Computed values

Calculations on antisite platinum on the zirconium sublattice (PtZr) in ZrPtBa$_{2}$O$_{6}$ (space group #225) with HSE yield a transition level above valence band (+1/0) of 0.35 eV, a transition level below conduction band (+1/0) of 2.96 eV, a transition level above valence band (0/-1) of 1.91 eV, a transition level below conduction band (0/-1) of 1.40 eV, a transition level above valence band (-1/-2) of 1.97 eV and a transition level below conduction band (-1/-2) of 1.35 eV.
With DD-RSH-CAM, we obtain for S vacancy in Mo2SeS3 (space group P3m1) (site 1b at 1/3 2/3 0.88) a transition level above valence band (0/-1) of 0.72 eV and a transition level below conduction band (0/-1) of 0.48 eV.